Calculated properties

Compound & Functional & Remark & Formation energy [eV] \\
\hline
Sr–V$_O$ pair (threefold O site) in HfO$_2$ at Δμ(O) = −3.9 eV & HSE06 & Fermi level 2 eV below the conduction edge & 2.73 \\